1. MnAl2O4 spinel [Fd-3m], neutral O vacancy, 28-atom cell: r2SCAN net spin magnetization integrated over the cell 0.000 μ_B, largest single-site spin moment (m_max) 4.459 μ_B
2. stishovite (silicon(IV) oxide), F(O) center, doped with 12.5% fluorine: r2SCAN net spin magnetization integrated over the cell 0.969 μ_B, largest single-site spin moment (m_max) 0.357 μ_B
3. W2Mo2Se7Te [Pm], neutral Se-on-W antisite (next to 5 Se and 1 Te), 24-atom cell: PBE+D3(BJ) (remark: doubtful) net spin magnetization integrated over the cell 0.341 μ_B, largest single-site spin moment (m_max) 0.121 μ_B
4. antiferrodistortive strontium titanium trioxide, vanadium replacing Ti, 1-in-8 replacement: PBEsol (remark: doubtful: the moment doesn't fit the electron count, so bands are partly filled on this k-mesh) net spin magnetization integrated over the cell 0.567 μ_B, largest single-site spin moment (m_max) 0.389 μ_B
5. YGaN2 [P-4m2, no. 115], Y(i)^0 center, 32-atom supercell: PBEsol (remark: doubtful) net spin magnetization integrated over the cell 0.043 μ_B, largest single-site spin moment (m_max) 0.012 μ_B
6. CdZnS2 [Pm, no. 6], V(Cd)^0 center (site 3 of 3), 24-atom supercell: PBE (remark: doubtful: the moment doesn't fit the electron count, so bands are partly filled on this k-mesh) net spin magnetization integrated over the cell 1.083 μ_B, largest single-site spin moment (m_max) 0.151 μ_B
7. CdZnSnGeO6 [R3], Al substituting for Sn, 1 in 4: r2SCAN net spin magnetization integrated over the cell 1 μ_B, largest single-site spin moment (m_max) 0.091 μ_B
8. WO3 (tungstia) [Cmcm, no. 63], V(W)^0 center, 32-atom supercell: RPBE (remark: doubtful: the moment doesn't fit the electron count, so bands are partly filled on this k-mesh) net spin magnetization integrated over the cell 0.668 μ_B, largest single-site spin moment (m_max) 0.086 μ_B
9. Na2NiO2 [P-3m1], neutral O vacancy, 35-atom cell: PBEsol (remark: doubtful: the moment doesn't fit the electron count, so bands are partly filled on this k-mesh) net spin magnetization integrated over the cell 9.225 μ_B, largest single-site spin moment (m_max) 1.393 μ_B
10. Al2CS [P3m1], Sn substituting for Al (4-fold site), 1 in 18: PBE+D3 (remark: doubtful) net spin magnetization integrated over the cell 0.987 μ_B
11. In3Ga2AlN6 [P3m1, no. 156], V(N)^0 center (next to 4 In), 36-atom supercell: LDA (remark: doubtful) net spin magnetization integrated over the cell 0.281 μ_B, largest single-site spin moment (m_max) 0.065 μ_B
12. Cr3AlO4Cl4, V(Cr)^0 center (6-fold site) in a sheet, 24-atom supercell: r2SCAN net spin magnetization integrated over the cell 12 μ_B, largest single-site spin moment (m_max) 2.600 μ_B
13. Na4BrCl3 [Pm-3m, no. 221], Te(Cl) center, 1-in-12 replacement: PBE net spin magnetization integrated over the cell 1 μ_B, largest single-site spin moment (m_max) 0.476 μ_B
14. CrF3 (chromic fluoride) [R-3c, no. 167], Zn(Cr) center, doped with 12.5% zinc: optB88-vdW net spin magnetization integrated over the cell 20 μ_B, largest single-site spin moment (m_max) 2.709 μ_B
15. LiH2N [P4_2/ncm, no. 138], Mn(Li) center, doped with 25% manganese: PBE (remark: doubtful: the moment doesn't fit the electron count, so bands are partly filled on this k-mesh) net spin magnetization integrated over the cell 4.254 μ_B, largest single-site spin moment (m_max) 3.927 μ_B
16. ScInSi2O7 [C2, no. 5], N(O) center (site 3 of 4), 1-in-21 replacement: SCAN net spin magnetization integrated over the cell 1 μ_B, largest single-site spin moment (m_max) 0.571 μ_B